When the reaction Rh(hfac)(CO)2* → Rh(hfac)(CO)* + CO* on Rh(211) precovered with 4.5 Si per nm² (1.78 nm² cell, hfac: hexafluoroacetylacetonate) is calculated with RPBE//rev-vdW-DF2 (remark: DFT didn't follow the whole path), the reaction barrier measured from the adsorbed reactant is 0.20 eV and the transition-state level on the energy profile, with the gas-phase reactant as zero is -0.21 eV.
We ran rev-vdW-DF2 on the reaction Ir(chd)* → Ir(cyclo[CH2CHCHCHCHCH])* + H* on Ir(100) (chd: 1,3-cyclohexadiene) (remark: this method missed its lab check) and found that its reaction barrier measured from the adsorbed reactant is 0.44 eV.
When transfer of a N(CH3)2 ligand from adsorbed Mo((CH3)3CN)2(N(CH3)2)2 to the Mo(321) surface, giving Mo((CH3)3CN)2(N(CH3)2)* + N(CH3)2*, with 5.4 Al atoms per nm² already adsorbed (cell cross-section 1.67 nm^2) is calculated with r²SCAN+rVV10//rev-vdW-DF2 (remark: the same calculation in rev-vdW-DF2 missed its lab check on clean surfaces' barriers), the reaction barrier measured from the adsorbed reactant is 0.12 eV, the transition-state level on the energy profile, with the gas-phase reactant as zero is -3.30 eV and the transition-state energy relative to that on the clean surface, both referenced to the gas phase is 1.89 eV.
When the reaction Al(N(CH3)2)3* → Al(N(CH3)2)2* + N(CH3)2* on Al-terminated θ-CuAl2(001) precovered with 2.2 hfac per nm² (1.83 nm² cell, hfac: hexafluoroacetylacetonate) is calculated with RPBE//rev-vdW-DF2 (remark: the surface itself rearranges; the layer rearranges into a higher form than its reference, and a lower one may exist; the layer has a lower arrangement that the search missed; the search may have missed a lower arrangement of the layer; the reactant is unbound in this method, so this means little), the reaction barrier measured from the adsorbed reactant is 1.78 eV.
We ran RPBE//rev-vdW-DF2 on the reaction Co(CH2CHCH2)(CO)3* → Co(CO)3* + CH2CHCH2* on Si-terminated CoSi2(111) precovered with 6.1 Co per nm² (1.49 nm² cell) (remark: a bond is so stretched that an adsorbate may be little more than its pieces; the barrier may be far too high, as the path may not begin at the reactant's lowest pose; a lower path, on which other bonds change too, may exist; only an estimate, as no saddle converged) and found that its reaction barrier measured from the adsorbed reactant is 1.21 eV.
When the reaction Ru(acac)2(CO)2* → Ru(CH3C(O)CHC(CH2)O)(acac)(CO)2* + H* on Ru(0001) precovered with 5.0 O per nm² (1.59 nm² cell, acac: acetylacetonate) is calculated with RPBE//rev-vdW-DF2 (remark: the reactant is unbound in this method, so this means little), the reaction barrier measured from the adsorbed reactant is 0.20 eV.
We ran optB88-vdW//rev-vdW-DF2 on CH3CHCH2* → CH3CCH2* + H* on the Al-terminated NiAl(100) surface (remark: the same calculation in rev-vdW-DF2 missed its lab check) and found that its reaction barrier measured from the adsorbed reactant is 1.15 eV and its transition-state level on the energy profile, with the gas-phase reactant as zero is -0.62 eV.
We ran r²SCAN+rVV10//rev-vdW-DF2 on Mo((CH3)3CN)2(NH3)* → Mo((CH3)3CN)2* + NH3* over Mo/N-terminated β-Mo2N(001) (remark: the same calculation in rev-vdW-DF2 missed its lab check; the program warned about an electronic state) and found that its reaction barrier measured from the adsorbed reactant is 0.26 eV.
When Al(CH3CH(CH2)CH3)* → Al* + CH3CH(CH2)CH3* on Al-terminated Ni2Al3(10-11) is calculated with rev-vdW-DF2 (remark: this method missed its lab check), the reaction barrier measured from the adsorbed reactant is 0.86 eV.
We ran RPBE//rev-vdW-DF2 on the reaction (EtCp)* → cyclo[C(CH2CH2)CHCHCHCH]* + H* on Al/Ru-terminated RuAl(110) and found that its reaction barrier measured from the adsorbed reactant is 0.68 eV.